We ran GGA-PBE on Hf-site Ta in HfO2 (hafnium oxide) (space group P4_2/nmc) (sublattice concentration 1/8) and found that its total spin magnetic moment of the cell is 0.999 Bohr magnetons and its highest spin magnetic moment among all atomic sites is 0.688 Bohr magnetons.